## gaseous ScH2, name: scandium dihydride
CCSD(T)//ωB97X-D3(BJ) results
remark: not checked against measurements
IE_v: 6.83 eV
vertical electron affinity: 0.80 eV
adiabatic electron affinity Eea: 0.84 eV
vertical detachment energy (VDE) of the anion: 0.92 eV

## clean Ru(0001) surface, tetrakis(ethylmethylamido)hafnium adsorbed on a full inhibitor layer of aniline (bound by aniline → C6H6N* + ½ H2; 1.9 per nm²), less one molecule per cell,, 1.57 nm² periodic slab model
rev-vdW-DF2//r²SCAN+rVV10 results
remark: not checked against measurements
molecular adsorption energy, E(surface + molecule) − E(surface) − E(molecule): -2.33 eV

## gas-phase reaction In(OtBu)3 + H2O → In(OH)(OtBu)2 + tBuOH
PBE0-D3(BJ) results
remark: not checked against measurements; the saddle lies below the separated products; the reactants first form a complex; the barrier from the reactants' complex may be much higher
enthalpy of activation at 298 K (one step, relative to separated reactants): -55.3 kJ/mol
activation entropy ΔS‡ at 298 K and 1 bar, elementary step, referenced to the isolated reactants: -148 J/(mol K)

## C replacing N at the 180° (21-30) DW in wurtzite-phase AlN, IDB*, kink density 1 per 2.5 cells, wall displacement via kink migration, charge -1, wall coverage one defect per 123 Å²
PBEsol on r²SCAN+rVV10 geometries results
remark: not checked against measurements
Eb of the pristine domain wall (same wall area): 1.397 eV

## near-interfacial V_O in an amorphous Al2O3/InGaZn4O7 bilayer, both layers amorphous, 1.4 Å into the amorphous InGaZn4O7 from interface 2, total charge 0, reaction: the O vacancy + H2 → 2 H on its cations
HSE06 results
remark: one path at one site in one model; the reactants have a lower arrangement; not checked against measurements
initial-state energy, EIS, with the lone neutral site and H2 in the gas phase as the energy zero: 0.98 eV

## SiO2 (amorphous, 4.1 surface OH per nm²), O atom (in a molecule with no bond to the surface; bonded to C; one of 6 alike) of intact adsorbed dicobalt hexacarbonyl tert-butylacetylene, adsorption density 0.69 nm⁻²
r²SCAN ΔSCF on r²SCAN+rVV10 geometries results
remark: not checked against measurements; one small patch, and a learned potential made the glass; the surface is metastable, as it has a lower form
core-level O 1s binding-energy shift (relative to O bonded to C in gaseous CCTBA): -0.55 eV
initial-state part of the O 1s shift (relative to O bonded to C in gaseous CCTBA): 0.04 eV
final-state (screening) part of the O 1s shift (relative to O bonded to C in gaseous CCTBA): -0.59 eV

## amorphous In-Zn oxide (In:Zn = 1:3), O atom (bonded to 1 In and 3 Zn; 3.78 Å from the defect) at an O vacancy holding one H (charge +1; as H on metal; the missing O was bonded to 3 In and 1 Zn; nearest metals Zn at 2.0 Å, In at 2.1 Å, In at 2.2 Å, In at 2.7 Å and Zn at 2.8 Å)
r2SCAN results
remark: not checked against measurements; a learned potential made the glass; without the cell's charged background, about 0.2 eV higher per unit of positive charge; with the core hole its sign may differ
initial-state O 1s core-level binding energy shift relative to the O average in the defect-free film: 0.30 eV
O 1s binding energy shift without final-state effects, relative to the same atom in the absence of the defect: 0.12 eV

## one Mn atom on free-standing monolayer h-BN with a four-atom hole (one N and its three neighbours) whose 6 rim atoms are replaced by O
r²SCAN+rVV10 results
remark: this method missed its lab check
binding energy at the global-minimum site with respect to the free atom, positive if bound: 0.27 eV
ΔE at the most stable site vs. bulk Mn: 3.18 eV
energy of the lowest-energy site referenced to the adatom on the pristine sheet: -0.11 eV

## melt-quenched amorphous InGaZnO4 (quench rate 3 K/ps), O atom (bonded to 1 In and 2 Ga; 3.66 Å from the defect) at interstitial H (charge -1; as H on metal; nearest metals Zn at 1.8 Å, Zn at 2.0 Å, Ga at 2.0 Å, Ga at 2.8 Å and Zn at 3.1 Å)
HSE06 on r²SCAN geometries results
remark: such values missed their lab check; a learned potential made the glass; usually not the lowest form at this charge
C_Q (e²qQ/h) of ¹⁷O: 5.81 MHz

## bare TiN (100) substrate, O atom (bonded to H and C, and to Ti of the surface; donating an H bond to O) of intact adsorbed acetylacetone (enol), adsorption density 0.86 nm⁻²
r²SCAN+rVV10 results
bond length d(O-H): 0.99 angstrom
bond length d(O-C): 1.49 angstrom
oxygen–titanium bond distance to the surface: 2.16 angstrom
H-to-acceptor separation in the H bond donated to oxygen: 1.73 angstrom
z coordinate relative to the highest non-hydrogen atom of the slab without adsorbate: 2.0 angstrom

## wurtzite ZnO (P63mc), Al on Zn's site next to a vacancy of Zn, in its lowest form at each charge
HSE06 results
remark: not checked against measurements
trace of the relaxation volume tensor for q = +1, EF at the VBM: 2.0 Å³
relaxation volume in charge state +1 with the Fermi level at the conduction band minimum: 4.6 Å³
∂E^f/∂ε_biax, (001) plane, tensile ε > 0, q = +1, EF = VBM: -3 meV/%
strain derivative of the defect formation energy for uniaxial stress along [100] (tensile strain positive), charge state +1, EF at the VBM, minimum over defect orientations: -8 meV/%
formation energy change per unit tensile strain under [100] uniaxial stress, highest value over orientations, q = +1, EF at the valence band maximum: 3 meV/%

## amorphous In-Zn-O with In:Zn = 1:2, Zn atom (bonded to 4 O; 3.22 Å from the defect) at an O vacancy holding two H (charge 0; as two H on metals; the missing O was bonded to 4 In; nearest metals In at 2.3 Å, In at 2.6 Å, In at 2.6 Å, In at 2.8 Å and Zn at 3.0 Å)
LAK on r²SCAN geometries results
remark: such values missed their lab check; a learned potential made the glass
⁶⁷Zn quadrupolar coupling constant C_Q: 43.2 MHz

## inward diffusion of C at the Si-terminated PtSi(011) surface, axes b < a < c, 1.3 C atoms/nm², from its most stable site up to 2.37 Å deep to that 2.37 to 4.73 Å deep
rev-vdW-DF2 + harmonic transition-state theory results
remark: not checked against measurements; a host atom moved far off its site
decadic logarithm of the 200 °C rate coefficient in s⁻¹: 3.4
decadic logarithm of the 300 °C rate coefficient in s⁻¹: 5.1
decadic logarithm of the 400 °C rate coefficient in s⁻¹: 6.3

## hydroxylated α-Al2O3(0001) surface (15.3 bridging OH nm⁻²), reaction O-H* + SiMe3(NC4H8) → O-SiMe3* + pyrrolidine (first ligand exchange), 1.37 nm² simulation cell
r²SCAN+rVV10 results
r(Si-O), bond formed, in the product geometry: 1.66 angstrom

## gaseous MoCl(CO)2(NO)
ωB97X-D3(BJ) results
permanent dipole moment: 0.83 D

## H-covered Si(001)-2×1, strained by +3.0% in its plane, reaction Si3H8(g) + H* → SiH3* + Si2H6(g) (exchange with a surface group; the molecule's Si atom gives one of its own H atoms to the leaving group, and takes the surface's) at a surface Si atom, 2.51 nm² cell
rev-vdW-DF2//r²SCAN+rVV10 results
remark: not checked against measurements
reactant adsorption energy (negative if bound): -0.48 eV
reaction energy after desorption of the gaseous product, relative to the separated reactants: -0.26 eV
E(adsorbed products) − E(separated reactants), before desorption: -0.52 eV
E_des of the gaseous product: 0.25 eV

## Ti-doped tetragonal Hf0.5Zr0.5O2 (P42/nmc) with 6.25% of the cation sites substituted, polar-phase (001) in-plane lattice, ε∥ = 0%, this phase in its lowest-energy epitaxial orientation, single quasirandom Hf15Zr15Ti2O64 supercell
r2SCAN results
remark: the same calculation in r2SCAN+rVV10 missed its lab check; the tetragonal cell is distorted, and is tetragonal only on average
⟨ε^S⟩, static relative permittivity: 42.2
static ε^S33 in the film frame, with the fourfold axis in the film plane: 57.9
lowest principal clamped static permittivity ε^S: 18.2
intermediate principal value of the clamped static dielectric tensor: 50.1
maximum principal static dielectric constant, strain-clamped: 58.4

## the first transition state in the aqueous cleavage of the Si-O bond of Si(NH2)3-OSiH3 (a cluster model of silicon oxynitride) by water, 3 further explicit waters, in pure water, associative path; at this point: Si-O forms and H transfer
ωB97M-V/SMD//B3LYP-D4 results
Wiberg index of the scissile Si–O bond to the leaving group: 0.59
charge of the central Si in Knizia's intrinsic atomic orbital scheme: 1.75 e
IAO partial charge of the leaving oxygen atom: -1.04 e
bond order (Wiberg) of the nascent Si–O bond: 0.33

## 4H-silicon carbide, P-H pair (P_Si–H_i), 4H polytype, charge +1, spin 1/2, on the hexagonal site of Si, about C3v symmetry, nucleus: C with 1 H at 1.09 Å and 3 Si at 1.86 Å, 2.84 Å from the atom with the most spin
DD-PBE0 on HSE06 geometries results
remark: this charge is never the stable one
¹³C isotropic hyperfine parameter a_iso: 23.8 MHz
¹³C anisotropic hyperfine parameter b (A∥ = a + 2b): 6.56 MHz
site spin magnetisation (Voronoi-cell integration): 0.045 electrons

## aqueous [Mo(NH3)(OH)(H2O)4]²⁺, octahedral, quartet
ωB97M-V/SMD//B3LYP-D4 with 12 explicit outer waters results
total IAO charge on the outer water molecules: 0.48 e

## Ce-substituted ZrO2 (monoclinic, P21/c) with a Ce cation fraction of 6.25%, polar-phase (111) in-plane lattice, ε∥ = +2%, this phase in its lowest-energy epitaxial orientation, single quasirandom Zr30Ce2O64 supercell
r²SCAN+rVV10 results
density: 6.092 g/cm3
effective IR-active phonon frequency: 329 cm⁻¹

## Y-doped wurtzite AlN with Y on 8.33% of cation sites, zero stress, one Al44Y4N48 special quasirandom structure (SQS)
r²SCAN+rVV10 results
piezoelectrically stiffened longitudinal sound velocity along the c axis: 10.13 km s⁻¹

## LuRu (#221)
RPBE results
remark: not checked against measurements
product of bulk resistivity and electron mean free path, ρ₀λ, for constant mean free path: 6.93 ×10⁻¹⁶ Ω m²

## gaseous CoBr(CO)2, name: bromodicarbonylcobalt
ωB97X-D3(BJ) results
zero-point vibrational energy: 0.432 eV
minimum harmonic frequency ω_min: 36 cm⁻¹
highest harmonic frequency: 2232 cm⁻¹